DFT results

Compound, System, Functional, Remark, Result
an extra Y atom in amorphous Ni50Zr50, "relaxed from the largest voids, mean over sites", r²SCAN, this method missed its lab check; a learned potential made the glass; single hops understate the barrier to diffusion, barrier of the easiest single hop 1.39 eV
an extra Ti atom in amorphous Ru50Ti50, "relaxed from the largest voids, mean over sites", PBEsol on r²SCAN geometries, the same calculation in r2SCAN missed its lab check; a learned potential made the glass; single hops understate the barrier to diffusion, barrier of the easiest single hop 1.41 eV
lithium interstitial in amorphous Ru50Ti50, "relaxed from the largest voids, mean over sites", PBEsol on r²SCAN geometries, the same calculation in r2SCAN missed its lab check; a learned potential made the glass; some hops don't start from their lowest state; single hops understate the barrier to diffusion, barrier of the easiest single hop 0.79 eV
an extra V atom in amorphous W36Si14N50, "relaxed from the largest voids, mean over sites", RPBE on r²SCAN geometries, the same calculation in r2SCAN missed its lab check; a learned potential made the glass; the glass settled further at some sites; single hops understate the barrier to diffusion, barrier of the easiest single hop 1.22 eV; solution energy at the easiest hop's saddle (against bulk V) 0.83 eV
an extra Re atom in amorphous W50Si20N30, "relaxed from the largest voids, mean over sites", PBEsol on r²SCAN geometries, the same calculation in r2SCAN missed its lab check; a learned potential made the glass; a lower path may be missing; single hops understate the barrier to diffusion, barrier of the easiest single hop 1.59 eV
germanium interstitial in amorphous Ru46W28N26, "relaxed from the largest voids, mean over sites", RPBE on r²SCAN geometries, the same calculation in r2SCAN missed its lab check; a learned potential made the glass; other atoms move most in some hops; single hops understate the barrier to diffusion, barrier of the easiest single hop 1.21 eV